1. W(110) (bare) against a-Si3N4 terminated by NH2 at 4.3 per nm² and NH at 4.3 per nm², initial uptake of Hf(NO3)4 after the inhibitor aniline (100 Pa; a layer with a one-molecule gap in each cell wherever it stays), p_precursor = 10 Pa: transition-state theory on optB88-vdW//r2SCAN+rVV10 (no better than guessing on published processes) (remark: r2SCAN+rVV10 missed its lab check on sticking probabilities; first steps on ideal surfaces, not a film's selectivity; one patch of a glass that a learned potential made; the slab has a lower form; this approach missed its lab check on selectivity; uptake on Si3N4 may be too high; uptake on W(110) may be too high) log10 of the uptake rate on W(110) over that on Si3N4 (150 °C) 0.0, log10 of the uptake rate on W(110) over that on Si3N4 (250 °C) 0.5, log10 of the uptake rate on W(110) over that on Si3N4 (350 °C) 1.4